Compound	Space group	Theory	Result
AsCs2In	Amm2	DFT-r2SCAN	calculated min. direct gap 0.453 eV
Br3ISr2	P-4m2	DFT-PBEsol	bulk modulus 29 GPa